As_Sn in orthorhombic SnC [Pnnm, #58] (25% As) was studied in PBEsol, where its N(E) within ~0.4 eV of E_F equals 0.256 states/eV per atom.
Within SevenNet-l3i5 (machine-learned potential), Ge_Si in cubic Ni₃CoSi₈ [Pm3̄m, #221] (1 in 16) is found to have a substitution energy of 0.39 eV.
Neutral V_La in hexagonal Rh₃LaB₂ [P6/mmm, #191] (36-atom cell, from the pure elements) was studied in PBEsol, where its formation energy E_f equals 3.03 eV.
Within PBE, cubic Ti₄Ca₃BaO₁₂ [Im3̄m, #229] (remark: doubtful) is found to have a harmonic mean of the directional hole effective masses of 1.155 mₑ.
The (010) facet of monoclinic GaAlIn₃N₂As₃ [Cm, #8] (7.8 Å film) was studied in r2SCAN, where its electron affinity (EA) equals 4.24 eV.
Mn_Fe in monoclinic FeOCl [P2/c, #13] (1 in 12) was studied in rev-vdW-DF2 (remark: doubtful: the moment doesn't fit the electron count, so bands are partly filled on this k-mesh), where its calculated energy separation between the highest filled and lowest empty states equals 0.000 eV.
Hg2TeS [P-4m2] was studied in PBEsol, where its VRH shear modulus G equals 11.73 GPa, its E_VRH equals 32.61 GPa, its alloy formation enthalpy from the F4̄3m parent compounds HgTe and HgS equals 31.09 meV atom⁻¹, its Poisson's ratio ν_H in the Hill approximation equals 0.390, its polycrystalline longitudinal sound velocity equals 2.885 km/s and its transverse sound velocity v_t of the polycrystalline aggregate equals 1.227 km/s.
Within PBE, the (010) facet of monoclinic In₂Sb₂SeTe₅ [Cm, #8] (8.5 Å film) is found to have an ionisation energy of 5.19 eV.